Calculated properties

| Compound | Symmetry | System | Method | First-shell Te bond distance (max.) [angstrom] | Relative volume change [%] |
|---|---|---|---|---|---|
| Lu$_4$AsTe$_3$ | No. 65 | pressurized to 0.5 GPa | DFT (r2SCAN) | 3.212 | -0.643 |